Simulation summary

Mg3ZnS4 in Pmn2_1 was studied in G0W0 from r2SCAN, where its onset energy of fast electron-initiated impact ionization (G0W0) equals 9.01 eV, its fast impact ionisation onset E_onset for holes (G₀W₀) equals 11.4 eV, its G0W0 electron lifetime at 15 eV above the CBM equals 0.68 fs and its calculated G0W0 band gap used for the impact ionization rates equals 5.03 eV.